First-principles data

The band of the antisymmetric Si-O stretch of O bonded to C and Si (mixed with the O-C stretch of CH3 bonded to O; one mode per cell) at the reacting site after the step O-H* + SiPh(OMe)3 → O-SiPh(OMe)2* + MeOH on (101) surface of α-cristobalite SiO₂ with 4.9 Q³ silanols/nm² (slab model with a cell area of 1.6 nm²) was studied in GGA-PBEsol (remark: such values missed their lab check in r2SCAN+rVV10; another conformer than in r2SCAN+rVV10; the product may have lower forms), where its harmonic vibrational wavenumber ν̃ equals 782 cm-1.